Computed values

Task: estimate the PBEsol result for CsMn$_2$P$_2$ in I4/mmm (spins antiparallel between neighbouring (110) planes).
Answer: ρ 4.836 g/cm³ and average nearest-neighbor distance 2.504 Å

Q: What does PBE+D3(BJ) give for Li2H2OSe in Pm?
A: The ρ is 2.603 g/cm³, the average nearest-neighbor distance is 1.463 Å, the unit cell dimension a is 3.611 Å, the cell length b is 3.709 Å, the cell length c is 5.308 Å and the conventional unit cell angle β is 95.83 degrees.